DFT results

non-crystalline Ga-Zn oxide of metal composition Ga:Zn = 1:5, O atom (neighbours Ga at 1.85 Å (which has 3 O), Zn at 1.96 Å (4 O), Zn at 2.02 Å (4 O); 2.94 Å from the defect) at an O vacancy (charge +1; the missing O was bonded to 1 Ga and 2 Zn; nearest metals Ga at 1.7 Å, Zn at 1.9 Å, Zn at 2.3 Å, Zn at 3.3 Å and Zn at 3.6 Å)
functional: r2SCAN
remark: not checked against measurements; a learned potential made the glass; the structure isn't a minimum in HSE06; this form is never the stable one in HSE06
isotropic component of the ¹⁷O hyperfine tensor: -35.8 MHz
¹⁷O hyperfine tensor eigenvalue closest to zero: -25.7 MHz
¹⁷O hyperfine principal value (intermediate in magnitude): -25.9 MHz
¹⁷O hyperfine principal value (largest in magnitude): -55.9 MHz

amorphous InGaZnO4, O atom (neighbours Ga at 1.85 Å (which has 4 O), Ga at 1.85 Å (3 O), In at 2.14 Å (5 O); 2.66 Å from the defect) at an O vacancy (charge +1; the missing O was bonded to 1 In, 1 Ga and 1 Zn; nearest metals Zn at 1.9 Å, Ga at 2.0 Å, In at 2.6 Å, Ga at 2.6 Å and In at 2.9 Å)
functional: r2SCAN
remark: not checked against measurements; a learned potential made the glass; it may ionize in a larger cell; this form is never the stable one in HSE06
isotropic component of the ¹⁷O hyperfine tensor: -54.1 MHz
¹⁷O hyperfine tensor eigenvalue closest to zero: -44.2 MHz
¹⁷O hyperfine principal value (intermediate in magnitude): -44.5 MHz
¹⁷O hyperfine principal value (largest in magnitude): -73.7 MHz

a-In–Ga–Zn–O with cation ratio In:Ga:Zn = 2:1:3, O atom (neighbours Zn at 2.02 Å (which has 4 O), In at 2.21 Å (5 O), In at 2.21 Å (4 O), In at 2.23 Å (6 O); 3.27 Å from the defect) at an O vacancy (charge +1; the missing O was bonded to 2 In and 2 Zn; nearest metals Zn at 2.0 Å, In at 2.0 Å, In at 2.4 Å, Zn at 2.8 Å and In at 3.4 Å)
functional: HSE06 on r2SCAN geometries
remark: not checked against measurements; a learned potential made the glass; it may ionize in a larger cell; this form is never the stable one in HSE06
isotropic component of the ¹⁷O hyperfine tensor: -110 MHz
¹⁷O hyperfine tensor eigenvalue closest to zero: -99.0 MHz
¹⁷O hyperfine principal value (intermediate in magnitude): -99.0 MHz
¹⁷O hyperfine principal value (largest in magnitude): -132 MHz

a-In–Ga–Zn–O with cation ratio In:Ga:Zn = 1:3:6, O atom (neighbours Zn at 1.89 Å (which has 4 O), In at 2.03 Å (4 O), In at 2.06 Å (6 O); 3.86 Å from the defect) at an O vacancy (charge +1; the missing O was bonded to 1 In, 1 Ga and 1 Zn; nearest metals In at 2.1 Å, Ga at 2.2 Å, Zn at 2.4 Å, Zn at 3.2 Å and Ga at 3.2 Å)
functional: r2SCAN
remark: not checked against measurements; a learned potential made the glass; it may ionize in a larger cell; this form is never the stable one in HSE06
isotropic component of the ¹⁷O hyperfine tensor: -34.3 MHz
¹⁷O hyperfine tensor eigenvalue closest to zero: -26.6 MHz
¹⁷O hyperfine principal value (intermediate in magnitude): -26.7 MHz
¹⁷O hyperfine principal value (largest in magnitude): -49.7 MHz

a-In–Ga–Zn–O with cation ratio In:Ga:Zn = 1:1:2, O atom (neighbours Zn at 1.82 Å (which has 3 O), Zn at 1.91 Å (4 O), In at 2.06 Å (5 O); 3.4 Å from the defect) at an O vacancy (charge +1; the missing O was bonded to 1 In and 3 Zn; nearest metals Zn at 1.9 Å, In at 1.9 Å, Zn at 2.3 Å, Zn at 2.5 Å and Zn at 3.5 Å)
functional: LAK on r2SCAN geometries
remark: not checked against measurements; a learned potential made the glass; this form is never the stable one in HSE06
isotropic component of the ¹⁷O hyperfine tensor: -41.2 MHz
¹⁷O hyperfine tensor eigenvalue closest to zero: -26.3 MHz
¹⁷O hyperfine principal value (intermediate in magnitude): -26.6 MHz
¹⁷O hyperfine principal value (largest in magnitude): -70.7 MHz

amorphous In-Zn oxide (In:Zn = 1:3), O atom (neighbours Zn at 1.90 Å (which has 3 O), Zn at 1.96 Å (4 O), Zn at 1.97 Å (4 O), Zn at 2.19 Å (5 O); 3.84 Å from the defect) at an O vacancy holding one H (charge 0; as H on metal; the missing O was bonded to 2 In and 2 Zn; nearest metals Zn at 2.0 Å, In at 2.1 Å, In at 2.4 Å, Zn at 3.0 Å and Zn at 3.1 Å)
functional: r2SCAN
remark: not checked against measurements; a learned potential made the glass; this form is never the stable one in HSE06
isotropic component of the ¹⁷O hyperfine tensor: -32.2 MHz
¹⁷O hyperfine tensor eigenvalue closest to zero: -19.9 MHz
¹⁷O hyperfine principal value (intermediate in magnitude): -20.2 MHz
¹⁷O hyperfine principal value (largest in magnitude): -56.4 MHz

a-In–Ga–Zn–O with cation ratio In:Ga:Zn = 2:3:1, O atom (neighbours Ga at 1.88 Å (which has 4 O), Ga at 2.09 Å (3 O), Zn at 2.12 Å (5 O), In at 2.16 Å (4 O); 2.49 Å from the defect) at an O vacancy (charge +1; the missing O was bonded to 1 In and 2 Ga; nearest metals Ga at 1.7 Å, In at 2.1 Å, Ga at 2.3 Å, Ga at 3.2 Å and Ga at 3.7 Å)
functional: LAK on r2SCAN geometries
remark: not checked against measurements; a learned potential made the glass; this form is never the stable one in HSE06
isotropic component of the ¹⁷O hyperfine tensor: -63.1 MHz
¹⁷O hyperfine tensor eigenvalue closest to zero: -54.9 MHz
¹⁷O hyperfine principal value (intermediate in magnitude): -55.2 MHz
¹⁷O hyperfine principal value (largest in magnitude): -79.1 MHz

non-crystalline Ga2O3, O atom (neighbours Ga at 1.83 Å (which has 3 O), Ga at 1.89 Å (3 O), Ga at 2.01 Å (6 O); 2.16 Å from the defect) at an O vacancy holding one H (charge 0; as H on metal; the missing O was bonded to 3 Ga; nearest metals Ga at 1.4 Å, Ga at 1.8 Å, Ga at 2.6 Å, Ga at 3.4 Å and Ga at 3.5 Å)
functional: LAK on r2SCAN geometries
remark: not checked against measurements; a learned potential made the glass; this form is never the stable one in HSE06
isotropic component of the ¹⁷O hyperfine tensor: -45.8 MHz
¹⁷O hyperfine tensor eigenvalue closest to zero: -32.6 MHz
¹⁷O hyperfine principal value (intermediate in magnitude): -32.8 MHz
¹⁷O hyperfine principal value (largest in magnitude): -72.1 MHz

amorphous In-Ga oxide (In:Ga = 1:2), O atom (neighbours Ga at 1.84 Å (which has 5 O), Ga at 1.87 Å (5 O), In at 2.19 Å (6 O); H at 2.29 Å; 2.29 Å from the defect) at interstitial H (charge 0; as H on metal; nearest metals Ga at 2.0 Å, Ga at 2.7 Å, Ga at 2.8 Å, Ga at 3.0 Å and Ga at 3.1 Å)
functional: LAK on r2SCAN geometries
remark: a learned potential made the glass; this form is never the stable one in HSE06
isotropic component of the ¹⁷O hyperfine tensor: -23.4 MHz
¹⁷O hyperfine tensor eigenvalue closest to zero: -14.2 MHz
¹⁷O hyperfine principal value (intermediate in magnitude): -14.5 MHz
¹⁷O hyperfine principal value (largest in magnitude): -41.5 MHz

non-crystalline In-Ga oxide of metal composition In:Ga = 1:5, O atom (neighbours Ga at 1.82 Å (which has 4 O), Ga at 2.04 Å (4 O), Ga at 2.05 Å (4 O); 1.6 Å from the defect) at an O vacancy (charge +1; the missing O was bonded to 3 Ga; nearest metals Ga at 1.5 Å, Ga at 1.9 Å, Ga at 2.1 Å, Ga at 3.2 Å and Ga at 3.5 Å)
functional: HSE06 on r2SCAN geometries
remark: not checked against measurements; a learned potential made the glass; this form is never the stable one in HSE06
isotropic component of the ¹⁷O hyperfine tensor: -141 MHz
¹⁷O hyperfine tensor eigenvalue closest to zero: -124 MHz
¹⁷O hyperfine principal value (intermediate in magnitude): -125 MHz
¹⁷O hyperfine principal value (largest in magnitude): -173 MHz

amorphous In-Ga-Zn oxide (In:Ga:Zn = 3:1:1), O atom (neighbours In at 2.04 Å (which has 4 O), In at 2.20 Å (5 O), In at 2.36 Å (5 O), In at 2.47 Å (6 O); 2.14 Å from the defect) at an O vacancy (charge +1; the missing O was bonded to 2 In and 1 Ga; nearest metals In at 1.7 Å, Ga at 2.0 Å, In at 2.3 Å, In at 3.0 Å and In at 3.4 Å)
functional: HSE06 on r2SCAN geometries
remark: not checked against measurements; a learned potential made the glass; it may ionize in a larger cell; this form is never the stable one in HSE06
isotropic component of the ¹⁷O hyperfine tensor: -70.8 MHz
¹⁷O hyperfine tensor eigenvalue closest to zero: -62.1 MHz
¹⁷O hyperfine principal value (intermediate in magnitude): -62.3 MHz
¹⁷O hyperfine principal value (largest in magnitude): -88.0 MHz

non-crystalline In-Zn oxide of metal composition In:Zn = 1:5, O atom (neighbours Zn at 2.00 Å (which has 4 O), Zn at 2.01 Å (4 O), In at 2.14 Å (5 O), In at 2.21 Å (4 O); 2.61 Å from the defect) at an O vacancy (charge +1; the missing O was bonded to 2 In and 2 Zn; nearest metals In at 2.0 Å, Zn at 2.1 Å, In at 2.5 Å, Zn at 2.6 Å and Zn at 3.4 Å)
functional: HSE06 on r2SCAN geometries
remark: not checked against measurements; a learned potential made the glass; it may ionize in a larger cell; this form is never the stable one in HSE06
isotropic component of the ¹⁷O hyperfine tensor: -73.3 MHz
¹⁷O hyperfine tensor eigenvalue closest to zero: -61.9 MHz
¹⁷O hyperfine principal value (intermediate in magnitude): -62.0 MHz
¹⁷O hyperfine principal value (largest in magnitude): -95.9 MHz

amorphous Ga-Zn oxide (Ga:Zn = 1:1), O atom (neighbours Ga at 1.86 Å (which has 4 O), Ga at 1.88 Å (4 O), Ga at 1.92 Å (3 O); 3.09 Å from the defect) at an O vacancy (charge +1; the missing O was bonded to 2 Ga and 1 Zn; nearest metals Ga at 1.8 Å, Zn at 2.2 Å, Ga at 2.9 Å, Zn at 2.9 Å and Ga at 3.2 Å)
functional: HSE06 on r2SCAN geometries
remark: not checked against measurements; a learned potential made the glass; this form is never the stable one in HSE06
isotropic component of the ¹⁷O hyperfine tensor: -52.8 MHz
¹⁷O hyperfine tensor eigenvalue closest to zero: -45.2 MHz
¹⁷O hyperfine principal value (intermediate in magnitude): -45.6 MHz
¹⁷O hyperfine principal value (largest in magnitude): -67.4 MHz

a-In–Ga–Zn–O with cation ratio In:Ga:Zn = 3:2:1, O atom (neighbours Ga at 1.99 Å (which has 5 O), In at 2.08 Å (5 O), In at 2.13 Å (5 O), In at 2.63 Å (6 O); 2.96 Å from the defect) at an O vacancy (charge +1; the missing O was bonded to 1 In, 1 Ga and 1 Zn; nearest metals In at 2.2 Å, Ga at 2.5 Å, Zn at 2.6 Å, Zn at 2.7 Å and In at 3.4 Å)
functional: HSE06 on r2SCAN geometries
remark: not checked against measurements; a learned potential made the glass; it may ionize in a larger cell; this form is never the stable one in HSE06
isotropic component of the ¹⁷O hyperfine tensor: -67.4 MHz
¹⁷O hyperfine tensor eigenvalue closest to zero: -61.8 MHz
¹⁷O hyperfine principal value (intermediate in magnitude): -62.3 MHz
¹⁷O hyperfine principal value (largest in magnitude): -78.0 MHz

a-In–Ga–Zn–O with cation ratio In:Ga:Zn = 1:1:4, O atom (neighbours Zn at 1.91 Å (which has 3 O), Zn at 1.97 Å (4 O), Zn at 2.01 Å (4 O), Zn at 2.03 Å (3 O); 2.7 Å from the defect) at an O vacancy (charge +1; the missing O was bonded to 4 Zn; nearest metals Zn at 1.9 Å, Zn at 2.1 Å, Zn at 2.3 Å, Zn at 3.1 Å and In at 3.5 Å)
functional: r2SCAN
remark: not checked against measurements; a learned potential made the glass; this form is never the stable one in HSE06
isotropic component of the ¹⁷O hyperfine tensor: -92.0 MHz
¹⁷O hyperfine tensor eigenvalue closest to zero: -75.0 MHz
¹⁷O hyperfine principal value (intermediate in magnitude): -75.0 MHz
¹⁷O hyperfine principal value (largest in magnitude): -125 MHz

amorphous In-Ga-Zn oxide (In:Ga:Zn = 1:4:1), O atom (neighbours Zn at 1.98 Å (which has 4 O), In at 2.08 Å (5 O), In at 2.14 Å (6 O); 3.71 Å from the defect) at an O vacancy holding one H (charge 0; as H on metal; the missing O was bonded to 3 Ga; nearest metals Ga at 1.8 Å, Ga at 2.0 Å, Ga at 2.3 Å, In at 2.9 Å and Zn at 3.1 Å)
functional: HSE06 on r2SCAN geometries
remark: not checked against measurements; a learned potential made the glass; the structure isn't a minimum in HSE06; this form is never the stable one in HSE06
isotropic component of the ¹⁷O hyperfine tensor: -59.9 MHz
¹⁷O hyperfine tensor eigenvalue closest to zero: -45.5 MHz
¹⁷O hyperfine principal value (intermediate in magnitude): -45.7 MHz
¹⁷O hyperfine principal value (largest in magnitude): -88.5 MHz